Calculated properties

Formula	Symmetry	Case	Method	Remark	Result
1T-HfS2	P-3m1	Ag on Hf's site, with the pure elements as reservoirs	r²SCAN+rVV10 with HSE06 band edges	not checked against measurements	formation energy ΔEf with the Fermi level at the center of the bandgap 6.84 eV; most stable charge state with the Fermi level at midgap -1 e
ordered GeSe0.25S0.75	P-1	substitutional fluorine on the selenium site, ordered structure, atoms exchanged with the bulk elements	r²SCAN+rVV10 with HSE06 band edges	not checked against measurements	formation energy ΔEf with the Fermi level at the center of the bandgap -1.56 eV; most stable charge state with the Fermi level at midgap 1 e
cubic La2O3	Ia-3	silver interstitial defect, atoms exchanged with reservoirs of the pure elements	r²SCAN with HSE06 band edges	a lower state may be missing; not checked against measurements	formation energy ΔEf with the Fermi level at the center of the bandgap 2.32 eV; most stable charge state with the Fermi level at midgap 1 e
ordered Ga0.125Al0.875N	Cm	substitutional manganese on the gallium site, ordered structure, atoms exchanged with the bulk elements	rev-vdW-DF2 with HSE06 band edges	not checked against measurements	formation energy ΔEf with the Fermi level at the center of the bandgap 1.65 eV; most stable charge state with the Fermi level at midgap 0.00 e
rhombohedral Bi2Se3	R-3m	substitutional arsenic on the selenium site, 6c Wyckoff site, 3 Bi neighbors at an average of 2.85 Å, chemical potentials referenced to the elemental phases (Δμi = 0)	r²SCAN+rVV10 with HSE06 band edges	not checked against measurements	formation energy ΔEf with the Fermi level at the center of the bandgap 1.24 eV; most stable charge state with the Fermi level at midgap -1 e
argutite (GeO2)	-	manganese interstitial defect, atoms exchanged with reservoirs of the pure elements	rev-vdW-DF2 with HSE06 band edges	a lower state may be missing; an unsure finite-size correction; not checked against measurements	formation energy ΔEf with the Fermi level at the center of the bandgap 1.41 eV; most stable charge state with the Fermi level at midgap 3 e
SeZn	-	substitutional rhodium on the zinc site, atoms exchanged with reservoirs of the pure elements	HSE06	a hybrid suits this metal reservoir poorly; not checked against measurements	formation energy ΔEf with the Fermi level at the center of the bandgap 2.01 eV; most stable charge state with the Fermi level at midgap 0.00 e; defect formation energy ΔHD,q (q = +1, EF = EV) 1.73 eV; defect formation energy ΔHD,q (q = 0, EF = EV) 2.01 eV; defect formation energy ΔHD,q (q = -1, EF = EV) 3.86 eV
zircon-type O4SiZr	-	arsenic interstitial defect, atoms exchanged with reservoirs of the pure elements	HSE06	a lower state may be missing; the guest may have taken a host atom's site; not checked against measurements	formation energy ΔEf with the Fermi level at the center of the bandgap 6.49 eV; most stable charge state with the Fermi level at midgap 3 e; defect formation energy ΔHD,q (q = +3, EF = EV) -3.19 eV
YAG (Al5O12Y3)	Ia-3d	substitutional calcium on the aluminum site, 16a site, 6-fold coordinated by O, average neighbour distance 1.92 Å, with elemental reservoirs	rev-vdW-DF2 with HSE06 band edges	not converged with the cell's size; not checked against measurements	formation energy ΔEf with the Fermi level at the center of the bandgap 2.08 eV; most stable charge state with the Fermi level at midgap -1 e
rhombohedral Bi2Te3	-	aluminum interstitial defect, atoms exchanged with reservoirs of the pure elements	HSE06	a lower state may be missing; not checked against measurements	formation energy ΔEf with the Fermi level at the center of the bandgap -0.17 eV
cubic SrTiO3	Pm-3m	Be on Ti's site, with the pure elements as reservoirs	HSE06	a hybrid suits this metal reservoir poorly; not checked against measurements	formation energy ΔEf with the Fermi level at the center of the bandgap 5.67 eV; most stable charge state with the Fermi level at midgap -2 e; defect formation energy ΔHD,q (q = +2, EF = EV) 4.65 eV; defect formation energy ΔHD,q (q = -2, EF = EV) 9.00 eV
cubic BAs	F-43m	vanadium (V, which isn't a vacancy) on B's site, with the pure elements as reservoirs	r²SCAN with HSE06 band edges	not checked against measurements	formation energy ΔEf with the Fermi level at the center of the bandgap 2.97 eV; most stable charge state with the Fermi level at midgap 0.00 e
CN4Si2	Aea2	substitutional chromium on the carbon site, atoms exchanged with reservoirs of the pure elements	r²SCAN with HSE06 band edges	not converged with the cell's size; not checked against measurements	formation energy ΔEf with the Fermi level at the center of the bandgap 2.35 eV; most stable charge state with the Fermi level at midgap 0.00 e
ordered Ga0.25Al0.75P	P-43m	substitutional beryllium on the aluminum site, ordered structure, atoms exchanged with the bulk elements	HSE06	not checked against measurements	formation energy ΔEf with the Fermi level at the center of the bandgap 1.07 eV; most stable charge state with the Fermi level at midgap -1 e; defect formation energy ΔHD,q (q = -1, EF = EV) 2.22 eV
rock-salt PbSe	Fm-3m	Be on Pb's site, with the pure elements as reservoirs	rev-vdW-DF2 with HSE06 band edges	not checked against measurements	formation energy ΔEf with the Fermi level at the center of the bandgap 0.67 eV; most stable charge state with the Fermi level at midgap 0.00 e
B1 PbS	-	substitutional antimony on the lead site, atoms exchanged with reservoirs of the pure elements	rev-vdW-DF2 with HSE06 band edges	not checked against measurements	formation energy ΔEf with the Fermi level at the center of the bandgap 0.96 eV; most stable charge state with the Fermi level at midgap 1 e
GaAlSb2	P-4m2	Sr on Al's site, an ordered alloy, with the pure elements as reservoirs	HSE06	not checked against measurements	formation energy ΔEf with the Fermi level at the center of the bandgap 0.92 eV; most stable charge state with the Fermi level at midgap -1 e; defect formation energy ΔHD,q (q = 0, EF = EV) 1.26 eV; defect formation energy ΔHD,q (q = -1, EF = EV) 1.47 eV
ordered In0.5Al0.5P	P-4m2	hydrogen interstitial defect, atoms exchanged with reservoirs of the pure elements	r²SCAN with HSE06 band edges	a lower state may be missing; not checked against measurements	formation energy ΔEf with the Fermi level at the center of the bandgap 1.27 eV; most stable charge state with the Fermi level at midgap 1 e
ordered AlSb0.125As0.875	F-43m	substitutional hydrogen on the arsenic site, ordered alloy, 24g site, 4 Al nearest neighbours at a mean 2.47 Å, elemental reservoirs	HSE06	not checked against measurements	formation energy ΔEf with the Fermi level at the center of the bandgap 3.33 eV; most stable charge state with the Fermi level at midgap 0.00 e; defect formation energy ΔHD,q (q = +2, EF = EV) 2.10 eV; defect formation energy ΔHD,q (q = 0, EF = EV) 3.33 eV; defect formation energy ΔHD,q (q = -1, EF = EV) 4.88 eV; defect formation energy ΔHD,q (q = -2, EF = EV) 6.51 eV
ordered In0.25Al0.75As	P-43m	substitutional carbon on the indium site, ordered structure, atoms exchanged with the bulk elements	r²SCAN with HSE06 band edges	not checked against measurements	formation energy ΔEf with the Fermi level at the center of the bandgap 5.00 eV; most stable charge state with the Fermi level at midgap 1 e
MgZnSe2	P-4m2	C on Mg's site, an ordered alloy, with the pure elements as reservoirs	r²SCAN+rVV10 with HSE06 band edges	not checked against measurements	formation energy ΔEf with the Fermi level at the center of the bandgap 7.80 eV; most stable charge state with the Fermi level at midgap 0.00 e
hafnon (HfO4Si)	-	substitutional magnesium on the silicon site, atoms exchanged with reservoirs of the pure elements	HSE06	not checked against measurements	formation energy ΔEf with the Fermi level at the center of the bandgap 3.48 eV; most stable charge state with the Fermi level at midgap -2 e; defect formation energy ΔHD,q (q = +2, EF = EV) 4.57 eV; defect formation energy ΔHD,q (q = +1, EF = EV) 5.61 eV; defect formation energy ΔHD,q (q = -2, EF = EV) 10.72 eV
ordered In0.25Al0.75P	P-43m	chlorine interstitial defect, ordered structure, atoms exchanged with the bulk elements	r²SCAN with HSE06 band edges	a lower state may be missing; not checked against measurements	formation energy ΔEf with the Fermi level at the center of the bandgap 1.78 eV; most stable charge state with the Fermi level at midgap 1 e
Bi3SbTe6	R-3m	zinc interstitial defect, ordered structure, atoms exchanged with the bulk elements	HSE06	a lower state may be missing; not checked against measurements	formation energy ΔEf with the Fermi level at the center of the bandgap -0.09 eV; most stable charge state with the Fermi level at midgap 2 e; defect formation energy ΔHD,q (q = +2, EF = EV) -0.81 eV; defect formation energy ΔHD,q (q = 0, EF = EV) 0.23 eV
ordered AlSb0.75As0.25	P-43m	substitutional bismuth on the antimony site, ordered structure, atoms exchanged with the bulk elements	r²SCAN+rVV10 with HSE06 band edges	not checked against measurements	formation energy ΔEf with the Fermi level at the center of the bandgap 0.60 eV; most stable charge state with the Fermi level at midgap 0.00 e
cubic CdS	F-43m	substitutional rhenium on the cadmium site, atoms exchanged with reservoirs of the pure elements	HSE06	a hybrid suits this metal reservoir poorly; not checked against measurements	formation energy ΔEf with the Fermi level at the center of the bandgap 3.09 eV; most stable charge state with the Fermi level at midgap 1 e; defect formation energy ΔHD,q (q = +3, EF = EV) 0.50 eV; defect formation energy ΔHD,q (q = +2, EF = EV) 1.02 eV; defect formation energy ΔHD,q (q = +1, EF = EV) 2.03 eV; defect formation energy ΔHD,q (q = 0, EF = EV) 4.01 eV
ordered Sc0.125Al0.875N	Cm	argon interstitial defect, ordered structure, atoms exchanged with the bulk elements	r²SCAN with HSE06 band edges	a lower state may be missing; not converged with the cell's size; not checked against measurements	formation energy ΔEf with the Fermi level at the center of the bandgap 9.00 eV; most stable charge state with the Fermi level at midgap 0.00 e
CuAu-I Ga0.5Al0.5As	-	substitutional iodine on the arsenic site, ordered structure, atoms exchanged with the bulk elements	HSE06	not checked against measurements	formation energy ΔEf with the Fermi level at the center of the bandgap 1.87 eV; most stable charge state with the Fermi level at midgap 2 e; defect formation energy ΔHD,q (q = +2, EF = EV) 0.03 eV; defect formation energy ΔHD,q (q = 0, EF = EV) 2.94 eV
rhombohedral BaO3Ti	-	nitrogen interstitial defect, atoms exchanged with reservoirs of the pure elements	rev-vdW-DF2 with HSE06 band edges	a lower state may be missing; not checked against measurements	formation energy ΔEf with the Fermi level at the center of the bandgap 4.44 eV; most stable charge state with the Fermi level at midgap 0.00 e
zincblende AlP	F-43m	substitutional copper on the aluminum site, atoms exchanged with reservoirs of the pure elements	HSE06	not checked against measurements	formation energy ΔEf with the Fermi level at the center of the bandgap 2.94 eV; most stable charge state with the Fermi level at midgap -1 e; defect formation energy ΔHD,q (q = 0, EF = EV) 3.33 eV; defect formation energy ΔHD,q (q = -1, EF = EV) 4.08 eV; defect formation energy ΔHD,q (q = -2, EF = EV) 5.45 eV
GaInO4Zn	R3m	substitutional barium on the zinc site, atoms exchanged with reservoirs of the pure elements	HSE06	not checked against measurements	formation energy ΔEf with the Fermi level at the center of the bandgap -0.32 eV; most stable charge state with the Fermi level at midgap 0.00 e; defect formation energy ΔHD,q (q = +1, EF = EV) -0.48 eV; defect formation energy ΔHD,q (q = 0, EF = EV) -0.32 eV
ordered ZnSe0.25S0.75	P-43m	substitutional oxygen on the selenium site, ordered structure, atoms exchanged with the bulk elements	r²SCAN with HSE06 band edges	not checked against measurements	formation energy ΔEf with the Fermi level at the center of the bandgap -0.85 eV; most stable charge state with the Fermi level at midgap 0.00 e